DFT results

Task: estimate the LAK result for Pb2CdSe2Te (11-20) in P-3m1 (slab thickness = 8.6 Å).
Answer: ionization potential (IP) 5.1 eV

Task: estimate the rVV10 result for a sheet of WSSe in Pm (1 layer).
Answer: ionization potential (IP) 5.5 eV

Task: estimate the OFR2 result for M-yttrium tantalate (110) in C2/c (slab thickness = 14.2 Å).
Answer: ionization potential (IP) 5.2 eV

Task: estimate the LDA result for SrBeAsH (11-20) in P3m1 (slab thickness = 5.9 Å).
Answer: ionization potential (IP) 4.3 eV

Task: estimate the HISS+SOC result for an isolated sheet of Ca2PbI6 in P-31m (3L).
Answer: ionization potential (IP) 7.1 eV

Task: estimate the HISS+SOC result for a (11-20)-cut slab of BaCdOS (≈8-Å-thick layer with the outermost Ba substituted by Ca, indices in the ordered crystal's lattice basis).
Answer: ionization potential (IP) 6.5 eV

Q: What does HSE06 give for Na2MgSnSe4 (100) in I-4 (slab thickness = 13.8 Å)?
A: The ionization potential (IP) is 6.4 eV.

Task: estimate the PBEsol result for a sheet of InSiTe3.
Answer: ionization potential (IP) 5.2 eV

Task: estimate the r2SCAN+rVV10 result for an isolated sheet of BiTe2Br4 in P-1 (1L).
Answer: ionization potential (IP) 6.7 eV

Task: estimate the LDA result for Ba2TlPCl2 (11-20) in P-6m2 (slab thickness = 6.7 Å).
Answer: ionization potential (IP) 2.9 eV

Task: estimate the HSE06 result for Rb3BAs2 (110) in C2/c (slab thickness = 19.5 Å).
Answer: ionization potential (IP) 3.0 eV

Q: What does r2SCAN+D4 give for Sr4CaO5 (110) in I4/m (slab thickness = 5.6 Å)?
A: The ionization potential (IP) is 3.4 eV.

Q: What does N12-SX give for the (100) surface of CsAlH2 in Cmcm (14.8 Å film)?
A: The ionization potential (IP) is 2.4 eV.

Q: What does HSE06 give for tetragonal scheelite bismuth vanadate (101) in I4_1/a (slab thickness = 4.7 Å)?
A: The ionization potential (IP) is 7.6 eV.

Task: estimate the HISS result for the (110) surface of La2NSeF in C2/m (3.8 Å film) (remark: doubtful: the cells may differ in a second way, such as a distortion that only some of them made, so their differences needn't come from the stated change).
Answer: ionization potential (IP) 4.3 eV

Q: What does r2SCAN give for the (10-10) surface plane of TlBr (thallium bromide) in P6_3/mmc (slab thickness = 11.6 Å)?
A: The ionization potential (IP) is 5.1 eV.

Task: estimate the MS-B86bl result for an isolated sheet of In2SeS in P6_3mc (4L).
Answer: ionization potential (IP) 5.5 eV

Q: What does r2SCAN+D3(BJ) give for a sheet of LuOBr in R-3m (1 layer)?
A: The ionization potential (IP) is 7.4 eV.

Task: estimate the PBEsol result for the (010) surface plane of Tl2Te3 (dithallium tritelluride) in C2/c (slab thickness = 6.5 Å).
Answer: ionization potential (IP) 4.5 eV

Q: What does HISS give for an isolated sheet of USeO5 in P2_1/m (1L)?
A: The ionization potential (IP) is 9.0 eV.

Q: What does SCAN+rVV10 give for the (001) surface of CaBiO2Cl in P21/m (14.9 Å film)?
A: The ionization potential (IP) is 5.1 eV.

Q: What does HSE06 give for Pb4SnSe5 (100) in C2/m (slab thickness = 12.4 Å)?
A: The ionization potential (IP) is 4.8 eV.

Q: What does TM give for the (111) surface of vacancy-ordered double perovskite K2TiCl6 in Fm-3m (11.2 Å film)?
A: The ionization potential (IP) is 6.8 eV.

Q: What does PBEsol give for AgZnVO4 (100) in I-4 (slab thickness = 12.6 Å)?
A: The ionization potential (IP) is 6.9 eV.

Task: estimate the r2SCAN result for a (010)-cut slab of CuInS2 (copper indium sulfide) (≈8-Å-thick layer with the outermost S substituted by O, indices in the ordered crystal's lattice basis).
Answer: ionization potential (IP) 4.8 eV

Q: What does HSE06 give for a neutral Hf vacancy (VHf) (next to 6 S) in a sheet of Hf2SnS5Se (simulation box of 27 atoms) (remark: doubtful)?
A: The ionization potential (IP) is 6.8 eV.

Task: estimate the HISS+SOC result for La3NOS2 (100) in C2/m (slab thickness = 7.8 Å).
Answer: ionization potential (IP) 4.6 eV

Task: estimate the SG4 result for a sheet of Bi2Sb2Se3Te3 in P2/m (2 layers).
Answer: ionization potential (IP) 5.0 eV

Task: estimate the PBEsol result for CaPdSeO6 (11-20) in P312 (slab thickness = 10.0 Å).
Answer: ionization potential (IP) 6.3 eV

Q: What does r2SCAN+D3(BJ)-ATM+SOC give for La3NPBi (110) in P2_1/m (slab thickness = 7.7 Å)?
A: The ionization potential (IP) is 3.3 eV.

Q: What does vdW-DF give for CdInPSe (11-20) in R3m (slab thickness = 8.4 Å)?
A: The ionization potential (IP) is 5.6 eV.

Task: estimate the LDA result for the (001) surface of CaCO3 in P-1 (6.2 Å film).
Answer: ionization potential (IP) 5.9 eV